Crystal & System & Method & Remark & Result \\
\hline
a free-standing (-101) film of 8 cation layers cut from monoclinic (P21/c) ZrO2 & at +1.5% biaxial strain, bare & one-shot HSE06 on r2SCAN+rVV10 orbitals and geometries & this method missed its lab check; the k-mesh can miss a band edge & ionisation energy (from the bulk band edge, mean of both faces) 7.34 eV \\
substrate-free HfO$_2$ film 6 cation layers thick, cut parallel to the (001) plane of the non-polar Pbcn crystal & H$_2$O adsorbed on both surfaces at 1 per 28 Å² each, indexed to lattice parameters 4.9, 5.7 and 5.2 Å & HSE06 on r2SCAN+rVV10 geometries & not checked against measurements; sensitive to the arrangement of H; the k-mesh can miss a band edge & ionisation energy (mean of both faces) 7.26 eV; electron affinity (mean of both faces) 1.29 eV; computed band gap (counting any surface states) 5.97 eV \\
vacuum-separated Hf$_{0.5}$Zr$_{0.5}$O$_2$ (001) slab containing 2 cation planes and constructed from the non-centrosymmetric orthorhombic structure (space group Pca2_1) & polar axis along c, alternating Hf and Zr planes, 2 H$_2$O adsorbed on each surface and 1 H⁺ transferred from the positive to the negative surface per 26 Å² cell & r2SCAN+rVV10 & not checked against measurements; sensitive to the arrangement of H; the k-mesh can miss a band edge & ionisation energy (polarization's positive face) 6.05 eV; ionisation energy (polarization's negative face) 6.22 eV; electron affinity (polarization's positive face) 1.33 eV; electron affinity (polarization's negative face) 1.50 eV; computed band gap (counting any surface states) 4.71 eV \\